First-principles data

| formula | symmetry | case | method | remark | result |
|---|---|---|---|---|---|
| ordered Ta₀.₇₅Nb₀.₂₅C | Pm3̄m | - | AM05 | doubtful | average DOS within approximately ±0.2 eV of the Fermi level 0.328 states/eV per atom |
| Ni3Te2 | P21/m | - | rSCAN | - | average DOS within approximately ±0.2 eV of the Fermi level 0.759 states/eV per atom |
| AlCuNiMo | Pmmm | (001)-plane biaxial strain: -1% | PBEsol | - | average DOS within approximately ±0.2 eV of the Fermi level 1.008 states/eV per atom; mean Fermi velocity ⟨vF⟩ 2.628 10⁵ m/s; strain energy per atom 1.806 meV atom⁻¹; mean in-plane normal stress in the tension-positive convention -2.395 GPa |
| ordered Ti₀.₅Zr₀.₅C | P4/mmm | keeping the TiTaC₂ lattice | LDA | - | average DOS within approximately ±0.2 eV of the Fermi level 0.153 states/eV per atom; mean Fermi velocity ⟨vF⟩ 5.018 10⁵ m/s |
| NbBiBa₂O₆ | P4/mmm | under an applied pressure of 16 GPa | PW91 | doubtful | average DOS within approximately ±0.2 eV of the Fermi level 0.131 states/eV per atom |
| Mn₂OS | P6̄m2 | under an applied pressure of 10 GPa | r2SCAN | - | average DOS within approximately ±0.2 eV of the Fermi level 0.542 states/eV per atom; spin polarization around the Fermi energy -7.11 %; largest on-site spin moment 2.953 μB |
| Sn₂Co₂Ni | P3m1 | - | WC | - | average DOS within approximately ±0.2 eV of the Fermi level 0.928 states/eV per atom |
| rhombohedral bismuth | - | - | r2SCAN | doubtful | average DOS within approximately ±0.2 eV of the Fermi level 0.033 states/eV per atom |
| Fe2AsCl | - | sheet | PBE | - | average DOS within approximately ±0.2 eV of the Fermi level 0.425 states/eV per atom; spin polarization around the Fermi energy 47.75 %; largest on-site spin moment 2.349 μB |
| NbVN₂ | Pmm2 | - | PBEsol | - | average DOS within approximately ±0.2 eV of the Fermi level 0.136 states/eV per atom |
| Nb2AsP | Imm2 | - | TPSS | doubtful | average DOS within approximately ±0.2 eV of the Fermi level 0.175 states/eV per atom |
| PdNiIn | P4/nmm | - | PBEsol | - | average DOS within approximately ±0.2 eV of the Fermi level 0.568 states/eV per atom; unscreened plasma energy averaged over polarisation directions 5.398 eV; ωp (basal plane) 5.232 eV; ωp ∥ c 5.715 eV; ρ × λ (directional average) 9.804 10⁻¹⁶ Ω m²; product of resistivity and electron mean free path in the ab plane 10.27 10⁻¹⁶ Ω m² |
| CuPt-type GaAs₀.₅Sb₀.₅ | - | - | PBE | - | average DOS within approximately ±0.2 eV of the Fermi level 0.032 states/eV per atom |
| beryllium | P6₃/mmc | (0001)-plane biaxial strain: +1.6% | r²SCAN+rVV10 | - | average DOS within approximately ±0.2 eV of the Fermi level 0.061 states/eV per atom; strain energy per atom 4.393 meV atom⁻¹; mean in-plane normal stress in the tension-positive convention 5.379 GPa |
| NaSb | P4/mmm | on the lattice of NaBi | LDA+SOC | - | average DOS within approximately ±0.2 eV of the Fermi level 0.377 states/eV per atom; mean Fermi velocity ⟨vF⟩ 9.490 10⁵ m/s |
| palladium silicide | Fm3̄m | +1.5% biaxial strain parallel to (001), zero out-of-plane strain | BLYP | - | average DOS within approximately ±0.2 eV of the Fermi level 0.612 states/eV per atom; mean Fermi velocity ⟨vF⟩ 5.803 10⁵ m/s; strain energy per atom 4.946 meV atom⁻¹; mean in-plane normal stress in the tension-positive convention 3.050 GPa |